DFT results

| Compound | Symmetry | Theory | Remark | Largest principal value of the conduction-band effective mass tensor [m₀] |
|---|---|---|---|---|
| Ge1 Sc1 Se3 | R3̄ | a calculation of effective masses (r²SCAN on HSE06+D3's structure, without spin-orbit coupling) | or more | 50 |